Calculated properties

When a Si dangling bond (backed by two Si and one O) with added S near the interface of HfO2 on Si(001) (0.5 Å into the Si from interface 1, the upper (001) face of Si against HfO2) is calculated with HISS (remark: one site in one model; a metastable level in HSE06; a lower structure may be missing; the passivant also bonds to other atoms; the same calculation in HSE06 missed its lab check), the E(0/-1) − EV, with EV of Si is 0.31 eV.

When a surface Ge atom (bonded to 3 Ge, and to Ru of the adsorbate; 0.5 Å below the adsorbate-free surface's top heavy atom; one of 2 alike) beside intact adsorbed Ru(EtCp)2 on bare Ge(100) in the p(2×2) buckled-dimer reconstruction (0.78 nm⁻² coverage) is calculated with PBEsol ΔSCF on r2SCAN+rVV10 geometries (remark: its lab check passed, but had no case like this; partly dissociated, with a bond stretched by over 18%; a 3p hole stands in for the 3d one), the Ge 3d5/2 core-level binding energy (CLBE, from the surface's pre-adsorption vacuum level, aligned to one measured peak) is 33.72 eV and the Ge 3d5/2 chemical shift referenced to the substrate's own Ge 3d5/2 line is -0.10 eV.

When a Zn dopant on a Ti site (ZnTi) in orthorhombic titanium disilicide [Cmcm] (chemical potentials bounded by the elemental phases or spontaneous vacancy formation, competing compounds not considered) is calculated with optB86b-vdW on r2SCAN geometries (remark: not checked against measurements), the solution energy of Zn under Ti-rich conditions, relative to bulk Zn is 4.08 eV and the solution energy of Zn under Si-rich conditions, relative to bulk Zn is 2.38 eV.

When one impact of a neutral 25 eV Kr atom on (2×1)-reconstructed silicon (100) surface with one fluorine atom bonded to each dimer atom (polar angle 0°, aim 0.1 Å from highest Si, trajectory clearing F at 1.5 Å above the top by 0.59 Å and Si at the top by 0.10 Å, T_slab = 0 K) is calculated with PBEsol on r2SCAN geometries (remark: not checked against measurements; one trajectory, not a mean), the net impact-induced energy change after slab relaxation, counting departed species at rest and taking the unimpacted slab plus free projectile as zero is 5.69 eV.